Calculated properties

r2SCAN+rVV10 predicts that X1-lutetium monosilicate has a Wulff shape elongation of 1.52, a flatness of the Wulff polyhedron of 1.13, a percentage of total facet area from the dominant form in the equilibrium morphology of 32 %, an average surface energy of the equilibrium crystal shape of 1.23 J/m^2, an E_f of a 5 nm nanoparticle of -3.533 eV atom⁻¹ and a sphericity of the Wulff shape of 0.86.